Formula; Space group; System; Functional; Remark; Result; experiment
BeZnCd2SeTe3; Amm2, no. 38; -; HSE; -; formation energy per atom -0.59 eV/atom; -
ordered Na0.5Li0.5O; P-6m2, no. 187; -; TPSS; -; hole effective mass (harmonic mean over directions) 2.379 mₑ; -
4H-ZnS; P63mc, no. 186; +1.6% uniaxial deformation along [0001]; WC; -; "strain energy 1.907 meV per atom; uniaxial stress σ (positive in tension) 1.875 GPa"; -
cesium gold hydride (CsAuH3); I4/mmm, no. 139; -; r2SCAN+D3(BJ); -; static εr 7.4; -
molybdenum aluminum boride (MoAlB4); P6/mmm, no. 191; -0.8% uniaxial deformation along [1-100]; PET-OMat-S (machine-learned potential); without LO-TO splitting; highest optical phonon frequency at Γ 968 cm-1; -
tantalum vanadium carbide (Ta2VC); P63/mmc, no. 194; -; SevenNet-0 (machine-learned potential); -; "elastic modulus C44 36.23 GPa; Poisson's ratio νH in the Hill approximation 0.396; polycrystalline longitudinal sound velocity 4.832 km s⁻¹; shear sound speed (polycrystalline) 2.008 km s⁻¹; Debye temperature from elastic constants 279.8 K"; -
barium iron sulfide (Ba3Fe2S6); I4/mmm, no. 139; -; optPBE-vdW; not the ground state; "DOS within ~0.4 eV of EF 0.706 states/eV per atom; spin polarisation near the Fermi level -61.84 %; maximum local spin moment 3.301 μB"; -
ordered Ag2GeTe2.5S0.5; Cm, no. 8; -; GGA-PBEsol; -; formation energy per atom -0.03 eV/atom; -
sodium strontium bromide (Na2SrBr4); C2/m, no. 12; -; r²SCAN; -; average volume per atom 32.6 A^3/atom; -
La2PdZnAs2O2; P-4m2, no. 115; -; HSE; -; DOS within ~0.2 eV of EF 0.335 states/eV per atom; -
Hf4ZnAlN2; P-6m2; -; HSE; doubtful: it includes the strain energy of another functional's geometry; formation energy per atom -1.06 eV/atom; -
Mo-Rh-Ni compound MoRhNi; P63/mmc, no. 194; -; HSE; -; computed band gap 0.00 eV; -
BaSc2HfO6; R3; -; GGA-PBEsol; -; "elastic modulus C44 57.27 GPa; maximum zone-centre vibrational frequency of the computational cell 676.2 cm-1; Poisson's ratio νH in the Hill approximation 0.299; polycrystalline longitudinal sound velocity 6.120 km s⁻¹; shear sound speed (polycrystalline) 3.274 km s⁻¹; Debye temperature from elastic constants 461.6 K"; -
potassium rubidium cadmium arsenide (K3RbCdAs2); R3m, no. 160; -; r2SCAN+D3(BJ)-ATM; -; formation energy per atom -0.54 eV/atom; -
Cd4LaY; F-43m; -; r²SCAN; -; "density ρ 7.501 g/cm³; average nearest-neighbor distance ⟨dNN⟩ 3.150 angstrom; unit-cell parameter a 8.434 angstrom; mean bond length between the Cd site and its 6 nearest neighbours 2.982 angstrom"; -
GeO2; Fddd, no. 70; -; PBE0; -; computed band gap 5.16 eV; GeO2 (rutile, P42/mnm): band gap = 4.68 eV